First-principles data

Within DFT (PBEsol), SnPb3Se2Te2 (C2/m, No. 12) is found to have a formation enthalpy of -0.4 eV per atom. Within MACE-MPA-0 (machine-learned potential), Cd3SeTe2 (Imm2) is found to have a formation enthalpy of -0.5 eV per atom.